Simulation summary

SiHF2* → SiHF* + F* on Mo(110) by rev-vdW-DF2 (remark: this method missed its lab check) -> forward activation barrier from the adsorbed reactant 0.48 eV
CH3CN* dissociation to CH2CN* + H* on the TiN(100) surface exposing both N and Ti by optB88-vdW//rev-vdW-DF2 (remark: the same calculation in rev-vdW-DF2 missed its lab check) -> forward activation barrier from the adsorbed reactant 1.10 eV, saddle-point energy with respect to the gaseous reactant 0.37 eV
dissociation of adsorbed NH into adsorbed H and N on Ru(10-11) by RPBE//rev-vdW-DF2 -> forward activation barrier from the adsorbed reactant 1.16 eV
elementary step SiHCH2CHCH2* → SiCH2CHCH2* + H* on the Si-terminated (011) surface of IrSi (axes b < a < c) by RPBE//rev-vdW-DF2 -> forward activation barrier from the adsorbed reactant 0.22 eV
Al–ligand bond cleavage in adsorbed Al(N(CH3)2)3Br yielding surface-bound Al(N(CH3)2)2Br and N(CH3)2 fragments on Al-terminated Al3Ti(110) by optB88-vdW//rev-vdW-DF2 (remark: the same calculation in rev-vdW-DF2 missed its lab check) -> forward activation barrier from the adsorbed reactant 0.50 eV
SiHCl(a) → SiH(a) + Cl(a) step on the C49-TiSi2(021) slab terminated by Si (bulk cell with a < c < b) by RPBE//rev-vdW-DF2 -> forward activation barrier from the adsorbed reactant 0.32 eV
reaction SiCl3* → SiCl2* + Cl* on Ru/Si-terminated CsCl-type RuSi(110) by r²SCAN+rVV10//rev-vdW-DF2 (remark: the same calculation in rev-vdW-DF2 missed its lab check; the saddle is mainly another motion than the bond's breaking) -> forward activation barrier from the adsorbed reactant 0.90 eV
reaction Al(C2H5)2(dmap)* → Al(C2H5)2* + dmap* on Al-terminated θ-CuAl2(001), dmap: 1-dimethylamino-2-propoxide by RPBE//rev-vdW-DF2 (remark: the barrier may be too low, as DFT didn't follow the whole path; the barrier may be far too high, as the path may not begin at the reactant's lowest pose; an earlier saddle may be higher) -> forward activation barrier from the adsorbed reactant 1.22 eV, saddle-point energy with respect to the gaseous reactant 1.08 eV
the reaction C2H5* → CH3* + CH2* on Rh(111) by RPBE//rev-vdW-DF2 -> forward activation barrier from the adsorbed reactant 1.20 eV
NH2* → NH* + H* step on the Si-terminated RhSi(011) slab (MnP prototype, axes b < a < c) by rev-vdW-DF2 (remark: this method missed its lab check) -> forward activation barrier from the adsorbed reactant 1.81 eV
Al(C2H5)I2* → AlI2* + C2H5* step on the Al-terminated (110) facet of γ-TiAl by r²SCAN+rVV10//rev-vdW-DF2 (remark: the same calculation in rev-vdW-DF2 missed its lab check; the saddle has no imaginary mode on a rigid slab; the slab's lower magnetic state isn't used) -> forward activation barrier from the adsorbed reactant 0.23 eV, saddle-point energy with respect to the gaseous reactant -1.86 eV
cyclo[C(CH2CH3)(SiCl)CHCHCHCH]* decomposition to (EtCp)* and SiCl* over Ni-terminated δ-Ni2Si(100) (indexed with b < a < c) by rev-vdW-DF2 (remark: this method missed its lab check; a lower path, on which other bonds change too, may exist) -> forward activation barrier from the adsorbed reactant 0.90 eV
MoO(NH)(OH)Cl* dissociation to Mo(NH)(OH)Cl* and O* on the Mo/N termination of β-Mo2N(001) by optB88-vdW//rev-vdW-DF2 (remark: the same calculation in rev-vdW-DF2 missed its lab check; the program warned about an electronic state) -> forward activation barrier from the adsorbed reactant 1.53 eV
the reaction Si2Cl6* → 2 SiCl3* on Si-terminated Mo3Si(110) by r²SCAN+rVV10//rev-vdW-DF2 (remark: the same calculation in rev-vdW-DF2 missed its lab check; only an estimate, as no saddle converged) -> forward activation barrier from the adsorbed reactant 0.56 eV, saddle-point energy with respect to the gaseous reactant -0.15 eV
reaction Ir(EtCp)(CO)2* → Ir(EtCp)(CO)* + CO* on Ir(111) by optB88-vdW//rev-vdW-DF2 (remark: the same calculation in rev-vdW-DF2 missed its lab check) -> forward activation barrier from the adsorbed reactant 0.15 eV, saddle-point energy with respect to the gaseous reactant -3.43 eV
dissociation of MoOCl4* into MoCl4* and O* on Si-terminated hexagonal MoSi2(10-11) by rev-vdW-DF2 (remark: this method missed its lab check; it probably has a faster way to split; only an estimate, as no saddle converged; further bonds break past the saddle) -> forward activation barrier from the adsorbed reactant 0.63 eV, saddle-point energy with respect to the gaseous reactant -2.63 eV